alpha-GeSe (Pnma), Be substitutional on Ge (Be_Ge)
functional: r2SCAN+rVV10
shortest Be–Se separation, defect charge 0: 2.12 Å
Be displacement from the ideal lattice site, charge state 0: 1.00 Å